First-principles data

formula; symmetry; method; absorption of a small sphere in water (400 to 700 nm) [μm²/μm³]; absorption of a small sphere in water (700 to 1350 nm) [μm²/μm³]
B2 iron rhodium; Pm-3m, No. 221; r²SCAN; 9.2; 5.0
TaRu3; R-3m, No. 166; r²SCAN; 8.6; 2.9
Ca4Pt3Au; Pmm2, No. 25; r²SCAN; 16; 6.1
YPd3; I4/mmm, No. 139; r²SCAN; 11; 5.0
ScMnPd2; Fm-3m, No. 225; r²SCAN; 25; 7.7
PtTe; Cmcm, No. 63; r²SCAN; 17; 5.0
SrAgZnSi2; I-4m2, No. 119; r²SCAN; 12; 9.1
VRh3Zn2; Cmmm, No. 65; r²SCAN; 7.5; 3.1
LaRuGeN; P4/nmm, No. 129; r²SCAN; 13; 11
La2IrPt3Sn4; P-4m2, No. 115; r²SCAN; 20; 7.1
Sc3GaO; P63/mmc, No. 194; r²SCAN; 18; 6.4
LaCoSi2; R-3m; r²SCAN; 16; 8.6